Compound; Space group; System; Functional; Surface energy [J m⁻²]
YScS3(120); Pnma; -; r2SCAN+rVV10; 1.0
B2 MgPd(110); -; -; DFT-r2SCAN; 1.2
HgZr2TiS6(0001); P-3m1; -; DFT-r2SCAN; 0.0
PtAu(001); Pm; -; DFT-PBE; 1.0
CsBePS4(100); I-4; -; r2SCAN+rVV10; 0.2
Ta3N4H; R-3m; (0001) surface; r2SCAN+rVV10; 0.4
Th2PtSnGe2(112); Imm2; -; r2SCAN+rVV10; 1.0
Ca3La8N9H2(010); C2/m; -; r2SCAN+rVV10; 0.8